Calculated properties

With PET-MAD-S 1.6 (machine-learned potential), we obtain for La4O3S3 in P2/m (at 4.5 GPa) a volume of 21 A^3/atom.
Calculations on Sb2SSeTe in R3m (-0.75% biaxial strain in the (0001) plane) with r2SCAN+rVV10 yield a volume of 28 A^3/atom.